First-principles data

With r²SCAN+rVV10, we obtain for Y$_8$Ge$_3$CTe$_4$ (R$\bar{3}$m) an absorption of a small sphere in water (400 to 700 nm) of 13 μm²/μm³ and an absorption of a small sphere in water (700 to 1350 nm) of 5.2 μm²/μm³.
Calculations on Zr$_3$PtN (Cmcm) with DFT (r2SCAN) yield an absorption of a small sphere in water (400 to 700 nm) of 19 μm²/μm³ and an absorption of a small sphere in water (700 to 1350 nm) of 4.9 μm²/μm³.
With DFT (r2SCAN), we obtain for CaPd6Sn4 (P-6m2) an absorption of a small sphere in water (400 to 700 nm) of 20 μm²/μm³ and an absorption of a small sphere in water (700 to 1350 nm) of 5.8 μm²/μm³.
Calculations on ScTaPt$_4$ (C2/m) with DFT (r2SCAN) yield an absorption of a small sphere in water (400 to 700 nm) of 11 μm²/μm³ and an absorption of a small sphere in water (700 to 1350 nm) of 6.2 μm²/μm³.